crystal; system; theory; remark; free-surface segregation energy from its most stable form, which pushes one Co off its site into an interstice, in bulk CoSi2 (negative if bound) (solute on the CoSi2 fracture surface) [eV]
B in an interstitial site at the Si-terminated CoSi2(111)–Ti(0001) coincidence boundary; one solute atom per 0.86 nm², matched at 7:12 surface cells, rotated by 10.9°, Ti strained by -2.2% and -2.2%; DFT (r2SCAN); "not checked against measurements; an idealized interface, with no sites tried inside the Ti; the partner has distorted; it's nearly two separate defects in one place; the fracture surfaces are metastable; the host has moments that may be an artifact; the interface was relaxed in a higher electronic state; on the faces it's nearly two separate defects; the conductor would break within itself first"; -0.75